First-principles data

Compound	Symmetry	System	Method	Remark	Result	observed
modderite (CoAs)	-	(001) face	r2SCAN meta-GGA	-	electron work function 5.0 eV	-
Ba2GaPSe2	Pnma	(013) surface	r2SCAN meta-GGA	-	E_vac − E_VBM 3.8 eV	-
MgCd4S5	I-4	-	HSE06 hybrid DFT	-	theoretical band gap 2.6 eV	-
Ca-Ag-In compound Ca₆AgIn₂	P4₂/mnm	-	linear response in r²SCAN	-	electron-phonon coupling constant 0.13	-
CuTi6Nb3O20	P2/c	no spin	HSE06 hybrid DFT	-	theoretical minimum direct band gap 1.56 eV; volumetric mass density 4.92 g/cm3	-
barium vanadium sulfide (Ba₃V₂S₈)	I-43d	temperature: 300	Boltzmann equation in PET-MAD, on a structure that the potential relaxed and DFT didn't	-	average lattice thermal conductivity at 300 K from the Boltzmann transport equation with a machine-learned potential 0.35 W m-1 K-1; lattice thermal conductivity along the most conductive direction at 300 K from the Boltzmann transport equation with a machine-learned potential 0.35 W m-1 K-1; phonon thermal conductivity κph in the direction where it is lowest, from the Boltzmann equation with an ML potential at 300 K 0.35 W m-1 K-1; max/min LTC anisotropy at 300 K (MLIP-BTE) 1.00; isotopically pure mean κL at 300 K (MLIP, BTE) 0.36 W m-1 K-1; mean frequency-normalised phonon linewidth at 300 K from MLIP-based Boltzmann transport 4.85 %	-
magnesium zinc fluoride (Mg₂ZnF₆)	Pnnm	temperature: 300	Boltzmann equation in r²SCAN	-	avg. lattice thermal conductivity (LTC) at 300 K with the r2SCAN meta-GGA 9.6 W m-1 K-1; smallest principal value of the lattice thermal conductivity tensor at 300 K from the Boltzmann transport equation with r²SCAN 6.42 W m-1 K-1; max/min LTC anisotropy at 300 K (DFT-r2SCAN + BTE) 2.18; average phonon linewidth-to-frequency ratio at 300 K from the Boltzmann transport equation with r2SCAN 1.80 %; Wigner coherence term as a fraction of the total lattice thermal conductivity at 300 K (r2SCAN, Boltzmann transport) 7.00 %	-
cobalt sulfide (CoS)	R3m	-	r2SCAN meta-GGA	-	G 80 GPa; Young's modulus 201 GPa	-
ordered In₀.₅Ga₀.₅N	I-42d	temperature: 300, bands: hse06, carriers: holes, doping: 19	phonons at Γ and the response to a field (r²SCAN+rVV10)	-	static relative permittivity supplied to AMSET 11.9; effective phonon energy for polar optical scattering 77 meV	-
KAl(CN₂)₂	Pnma	-	r²SCAN+rVV10	-	magnetization M 0.0 μB per atom	-
zinc-blende BN	-	temperature: 300	HSE06 hybrid DFT	-	BTE-predicted c-direction phonon thermal conductivity κph at 300 K in HSE06 971.23 W m-1 K-1; relative increase in HSE06 κph at T = 300 K with all elements monoisotopic 120.5 %	thermal conductivity = 6 W/(cm K), or 600 W/(m K) (cubic, 300 K)
lithium scandium sulfide (LiScS₂)	R-3m	(0001) face	r2SCAN meta-GGA	may be polar	specific surface energy 1.4 J m-2	-
Li₅Mn₄Ga₅CrTe₁₅	Cm	-	r2SCAN meta-GGA	-	G 10 GPa; Young's modulus 28 GPa	-
scandium tantalum boride (ScTaB₄)	Immm	(102) face	r2SCAN meta-GGA	-	electron work function 4.1 eV	-
Re₃CN	P6₃mc	-	r2SCAN meta-GGA	-	volumetric mass density 17.83 g/cm3; E_hull (compound itself excluded from the hull) 189 meV atom⁻¹; cohesive energy Ec 6.90 eV/atom; density of states at the Fermi energy 0.48 per eV per atom	-
hafnium tantalum iron antimonide (HfTa₃Fe₅Sb₄)	R3m	-	r2SCAN meta-GGA	-	average volume per atom 17 Å^3/atom	-